r²SCAN run on LaCoGe (space group P-62m) (remark: the magnetic order is undecided) finished: net magnetization = 0.00 Bohr magnetons per atom